DFT (PBEsol) predicts that YScPt4Al2 (space group No. 187) has a computed energy band gap of 0.00 eV.
HSEsol+SOC predicts that TiMoCN (space group No. 99) has a computed energy band gap of 0.00 eV.
HSE03 gives IrPt3 (space group No. 139) a computed energy band gap of 0.00 eV.
HSE06 hybrid DFT gives Na2ClI (space group No. 122) a computed energy band gap of 4.72 eV.